Computed values

formula, system, theory, remark, harmonic wavenumber [cm-1]
clean Si(111)-2×2 with adatoms, "band of the Si-B stretch of BH2 bonded to Si (mixed with the motion of the slab's own bonds; one mode per cell) at the reacting site after the step BH3(g) → BH2* + H* (at an adatom and the nearest rest atom (bare Si and bare Si)), 1.5 nm² cell", PBEsol, the product may have lower forms, 694